DFT results

Crystal	Space group	Case	Functional	Result
Cd3K2Te4	Pnma	-	HSE06, with r2SCAN's spin-orbit correction	computed energy gap of the photodiode's absorbing layer 2.14 eV
Y8P3S4	R-3m	spin-orbit: if heavy	DFT (r2SCAN)	α²F-weighted log-average phonon energy from r2SCAN, including any correction for SOC 19.4 meV; λ⟨ω²⟩ (r2SCAN, with any SOC correction) 133 meV²; pair-breaking current density in the absence of defects 0.00 MA/cm²